Simulation summary

LAK + Landauer transport gives F at the Σ5 (310)[001] symmetric tilt grain boundary in bcc Mo (interstitial occupancy, solute areal density of 6.37×10¹⁴ cm⁻²) (remark: the same calculation in r2SCAN missed its lab check on pure metals' clean boundaries; the solute changed the boundary's structure) a ΔRA relative to the clean boundary of 0.901 fΩ m², an AR of 1.60 fΩ m², a R̄ of 65.5 % and an area-normalized Landauer conductance of 0.4086 ×10¹⁵ S/m².
PBEsol + Landauer transport gives H impurity at an interstitial site in the Σ75 asymmetric GB of fcc Cu, θ = 52.2°, (3 -4 0)/(2 -11 10) (site ranked 78 of 151 by stability with a machine-learned interatomic potential (1 = most stable), 1.04 solute atoms/nm²) (remark: the same calculation in r2SCAN missed its lab check on pure metals' clean boundaries) a ΔRA relative to the clean boundary of 0.024 fΩ m², an AR of 0.219 fΩ m², a R̄ of 20.4 % and an area-normalized Landauer conductance of 0.9304 ×10¹⁵ S/m².
r2SCAN + Landauer transport predicts that the Σ3 (112) symmetric tilt grain boundary about the [1-10] axis in CsCl-type RuAl, with S substituting for Ru (solute coverage 2.29 atoms/nm²) (remark: this method missed its lab check on pure metals' clean boundaries; may not be converged) has a ΔRA relative to the clean boundary of 0.589 fΩ m², an AR of 1.24 fΩ m², a R̄ of 63.0 % and an area-normalized Landauer conductance of 0.5061 ×10¹⁵ S/m².
r2SCAN + Landauer transport predicts that interstitial C at the asymmetric 86° grain boundary (8 -9 1 5)/(4 -3 -1 -15) in hcp Ru (site ranked 1 of 84 from the most stable by a learned potential, 0.97 solute atoms per nm²) (remark: this method missed its lab check on pure metals' clean boundaries) has a ΔRA relative to the clean boundary of 0.010 fΩ m², an AR of 0.824 fΩ m², an average electron reflection coefficient, incident from the (8 -9 1 5) grain of 54.5 %, an average electron reflection coefficient, incident from the (4 -3 -1 -15) grain of 60.4 % and an area-normalized Landauer conductance of 0.6976 ×10¹⁵ S/m².
r2SCAN + Landauer transport gives silver at the Σ5 [001](210) symmetrical tilt grain boundary in fcc rhodium (on Rh sites, solute coverage 6.19 atoms/nm²) (remark: this method missed its lab check on pure metals' clean boundaries; may not be converged) a ΔRA relative to the clean boundary of 0.243 fΩ m², an AR of 0.552 fΩ m², a R̄ of 56.6 % and an area-normalized Landauer conductance of 1.025 ×10¹⁵ S/m².
r2SCAN + Landauer transport predicts that interstitial O at the Σ7 (321)[-111] symmetric tilt grain boundary in CsCl-type NiAl (3.26 solute atoms per nm²) (remark: this method missed its lab check on pure metals' clean boundaries; the solute changed the boundary's structure; may not be converged) has a ΔRA relative to the clean boundary of 0.205 fΩ m², an AR of 0.944 fΩ m², a R̄ of 49.7 % and an area-normalized Landauer conductance of 0.5263 ×10¹⁵ S/m².
PBEsol + Landauer transport predicts that F segregants at the asymmetric 52.2° Σ75 (3 -4 0)/(2 -11 10) grain boundary in fcc Ir (lowest-energy decoration found, 3.61 solute atoms per nm²) (remark: the same calculation in r2SCAN missed its lab check on pure metals' clean boundaries; the solute changed the boundary's structure) has a ΔRA relative to the clean boundary of 0.12 fΩ m², an AR of 0.693 fΩ m², an average electron reflection coefficient, incident from the (3 -4 0) grain of 58.9 %, an average electron reflection coefficient, incident from the (2 -11 10) grain of 58.3 % and an area-normalized Landauer conductance of 0.8459 ×10¹⁵ S/m².
LAK + Landauer transport predicts that H_i at the Σ5(310)[001] STGB in L1_2 Al3Sc (solute coverage 0.95 atoms/nm²) (remark: the same calculation in r2SCAN missed its lab check on pure metals' clean boundaries; may not be converged) has a ΔRA relative to the clean boundary of 0.070 fΩ m², an AR of 1.88 fΩ m², a R̄ of 52.1 % and an area-normalized Landauer conductance of 0.2767 ×10¹⁵ S/m².